PBEsol gives Ni3PtAg5 (Imm2) a net magnetic moment μ of 0.13 μ_B/atom.

LDA gives orthorhombic Mg4YAg(001) surface (Pmma, no. 51) (7.6 Å thick film) a workfunction of 2.91 eV.

HSE06 gives the (11-20) surface of Co2NiCu (P3m1) (4.9 Å film) a workfunction of 4.31 eV.

HSE06 predicts that the (001) surface of Zr2MoSi6 (C222) (20.0 Å film) (remark: doubtful: it includes the strain energy of another functional's geometry) has a γ_surf of 1.83 J m-2.

HISS gives the B_{N} defect (next to 3 Hf and 3 Zr) in rhombohedral Hf2Zr2VN5 (R-3m, no. 166) (substituted fraction x = 1/20) a total magnetization of the cell of 10.88 Bohr magnetons and a largest local magnetic moment (spin contribution) of 2.270 Bohr magnetons.

mBEEF gives tetragonal RbAuC2(110) surface (P4/mmm, no. 123) (6.3 Å thick film) (remark: doubtful: it includes the strain energy of another functional's geometry) a γ_surf of 0.16 J m-2.

OFR2 gives the Cd_{Ga} defect in tetragonal SrAu2ZnGa (I-4m2, no. 119) (substituted fraction x = 1/5) an electronic DOS in a window of about ±0.4 eV centered on the Fermi energy of 0.450 states/eV per atom.

r²SCAN+SOC gives the Cu_{Zn} defect in monoclinic Mg3Zn2 (C2/m, no. 12) (substituted fraction x = 1/12) (remark: doubtful: it includes the strain energy of another functional's geometry) a ΔE_sub of -0.01 eV.